DFT results

According to r2SCAN + SOC, n-type carriers in Ag2BaGeSe3S (P1) (remark: The undoped crystal's own electrons and holes change the coefficient by 10 μV/K or more up to 10¹⁹ per cm³ at 900 K, and the second set's often at heavier doping and lower temperature too. Those values hang on the gap, and on giving electrons and holes the same relaxation time. r2SCAN usually makes a gap too narrow. HSE06 gives these bands a gap of 1.13 eV) has a Seebeck coefficient (1e+18 cm⁻³ doping, 600 K) of -510 μV/K, a Seebeck coefficient (1e+19 cm⁻³ doping, 600 K) of -322 μV/K, a Seebeck coefficient (1e+20 cm⁻³ doping, 600 K) of -146 μV/K and a Seebeck coefficient (1e+21 cm⁻³ doping, 600 K) of -61 μV/K.
At the r2SCAN + SOC level, electrons in GaSbO4 (Cmmm) shows a Seebeck coefficient (1e+18 cm⁻³ doping, 600 K) of -404 μV/K, a Seebeck coefficient (1e+19 cm⁻³ doping, 600 K) of -214 μV/K and a Seebeck coefficient (1e+20 cm⁻³ doping, 600 K) of -71 μV/K.